DFT results

Formula  Space group  System  Functional  Remark  Result
beta-Ga2O3  C2/m  vacancy on O's site, threefold (two octahedral Ga neighbors) O site, neutral, 1e20 defects/cm³, axes b < c < a  HSE06 (partly with r2SCAN force constants) + T-matrix and Boltzmann transport  the same calculation in r2SCAN missed its lab check; a lower structure may have been missed; this charge state may not be the stable one  lattice thermal conductivity along the a axis at 300 K 10.3 W/(m K); b-axis lattice thermal conductivity κ_lat at 300 K 16.3 W/(m K); phonon thermal conductivity normal to the (001) plane at 300 K 14.0 W/(m K)
silicon-I  -  K at an interstitial site, charge state +1, free-carrier scattering neglected, defect concentration 1 × 10²⁰ cm⁻³  r2SCAN + T-matrix and Boltzmann transport  this method missed its lab check on dopants that give free carriers  κph at 300 K for a 20 nm phonon-boundary scattering length 11.8 W/(m K); κph at 300 K for a 100 nm phonon-boundary scattering length 22.1 W/(m K); κph at 300 K for a 1000 nm phonon-boundary scattering length 39.8 W/(m K)
indium gallium zinc oxide  R3m  gallium monovacancy (V_Ga), ordered approximant, net defect charge -3 e, 1×10²⁶ defects/m³, e-ph scattering omitted  r2SCAN + T-matrix and Boltzmann transport  this method missed its lab check on dopants that give free carriers; the defect's scattering is probably a little low; the real, disordered material conducts heat much less well; a lower structure may have been missed; this charge state may not be the stable one  lattice thermal conductivity perpendicular to the c axis at 300 K 18.3 W/(m K); phonon thermal conductivity parallel to the c-axis at T = 300 K 14.8 W/(m K)
3C-silicon carbide  -  As substituting for C, charge state +1, free-carrier scattering neglected, defect concentration 1 × 10²⁰ cm⁻³  PBEsol (partly with r2SCAN force constants) + T-matrix and Boltzmann transport  the same calculation in r2SCAN missed its lab check on dopants that give free carriers; may not be converged in the phonon mesh  phonon thermal conductivity at 300 K with the defect's mass mismatch but unchanged force constants 218 W/(m K)
wurtzite gallium nitride  -  Sr substituting for Ga, q = -1, without phonon-carrier scattering, orientational average  HSE06 (partly with r2SCAN force constants) + T-matrix and Boltzmann transport  the same calculation in r2SCAN missed its lab check on dopants that give free carriers; the defect's scattering is probably a little low; from a small supercell, whose images affect the defect strongly  lattice thermal conductivity κL (300 K, 1e17 defects/cm³) 238 W/(m K); lattice thermal conductivity κL (300 K, 1e18 defects/cm³) 230 W/(m K); phononic thermal conductivity at 300 K with 1 × 10¹⁹ defects per cubic centimetre 190 W/(m K); κL at 300 K with 1 × 10²⁰ defects/cm³ 101 W/(m K); lattice thermal conductivity at 300 K for a defect concentration of 1 × 10²¹ cm⁻³ 32.8 W/(m K)
wurtzite zinc oxide  -  La substituting for Zn, q = +1, defect density 1×10²⁰ cm⁻³, without phonon-carrier scattering, orientational average  r2SCAN + T-matrix and Boltzmann transport  this method missed its lab check on dopants that give free carriers; the defect's scattering is probably a little low  lattice thermal conductivity at 300 K with defect scattering from force-constant changes only 29.1 W/(m K)
3C-gallium phosphide  -  Hf substituting for Ga, charge state +1, free-carrier scattering neglected, defect concentration 1 × 10²⁰ cm⁻³  PBEsol (partly with r2SCAN force constants) + T-matrix and Boltzmann transport  the same calculation in r2SCAN missed its lab check on dopants that give free carriers; the defect's scattering is probably a little low; from a small supercell, whose images affect the defect strongly  lattice thermal conductivity at 300 K with defect scattering from force-constant changes only 39.3 W/(m K)
m-hafnium oxide  -  Ta substituting for Hf, q = +1, without phonon-carrier scattering, orientational average  HSE06 (partly with r2SCAN force constants) + T-matrix and Boltzmann transport  the same calculation in r2SCAN missed its lab check on dopants that give free carriers; the defect's scattering is probably a little low; the change in the bonds probably reaches beyond the atoms calculated; the host's anharmonic force constants fit less well than usual  lattice thermal conductivity κL (300 K, 1e17 defects/cm³) 13.1 W/(m K); lattice thermal conductivity κL (300 K, 1e18 defects/cm³) 13.1 W/(m K); phononic thermal conductivity at 300 K with 1 × 10¹⁹ defects per cubic centimetre 13.0 W/(m K); κL at 300 K with 1 × 10²⁰ defects/cm³ 12.8 W/(m K); lattice thermal conductivity at 300 K for a defect concentration of 1 × 10²¹ cm⁻³ 11.1 W/(m K)
α-alumina  R-3c  P substituting for O, charge state +5, off-site P (interstitial–vacancy-like), free-carrier scattering neglected, defect concentration 1×10²⁰ cm⁻³, directionally averaged  HSE06 (partly with r2SCAN force constants) + T-matrix and Boltzmann transport  the same calculation in r2SCAN missed its lab check on dopants that give free carriers; the defect's scattering is probably a little low  κph at 300 K for a 20 nm phonon-boundary scattering length 8.76 W/(m K); κph at 300 K for a 100 nm phonon-boundary scattering length 12.7 W/(m K); κph at 300 K for a 1000 nm phonon-boundary scattering length 18.3 W/(m K)
beta-silicon nitride  P63/m  Ge substituting for Si, defect charge q = 0, n_def = 1 × 10^20 cm^-3, orientation-averaged  HSE06 (partly with r2SCAN force constants) + T-matrix and Boltzmann transport  the same calculation in r2SCAN missed its lab check; this method makes the pure crystal's conductivity far too high  κph at 300 K for a 20 nm phonon-boundary scattering length 19.3 W/(m K); κph at 300 K for a 100 nm phonon-boundary scattering length 38.8 W/(m K); κph at 300 K for a 1000 nm phonon-boundary scattering length 69.7 W/(m K)
C  Fd-3m  Cd on C's site, charge +1, 3 unpaired electrons, no free-carrier scattering, 1e20 defects/cm³  PBEsol (partly with r2SCAN force constants) + T-matrix and Boltzmann transport  the same calculation in r2SCAN missed its lab check on dopants that give free carriers; leaves out scattering by the defect's spin or reorientation; from a small supercell, whose images affect the defect strongly  κph at 300 K for a 20 nm phonon-boundary scattering length 63.2 W/(m K); κph at 300 K for a 100 nm phonon-boundary scattering length 170 W/(m K); κph at 300 K for a 1000 nm phonon-boundary scattering length 319 W/(m K)
zinc-blende GeSi  F-43m  interstitial H, ordered model, charge -1, no free-carrier scattering  PBEsol (partly with r2SCAN force constants) + T-matrix and Boltzmann transport  the same calculation in r2SCAN missed its lab check on dopants that give free carriers; from a small supercell, whose images affect the defect strongly; the real, disordered material conducts heat much less well  lattice thermal conductivity κL (300 K, 1e17 defects/cm³) 109 W/(m K); lattice thermal conductivity κL (300 K, 1e18 defects/cm³) 108 W/(m K); phononic thermal conductivity at 300 K with 1 × 10¹⁹ defects per cubic centimetre 100 W/(m K); κL at 300 K with 1 × 10²⁰ defects/cm³ 69.2 W/(m K); lattice thermal conductivity at 300 K for a defect concentration of 1 × 10²¹ cm⁻³ 31.8 W/(m K)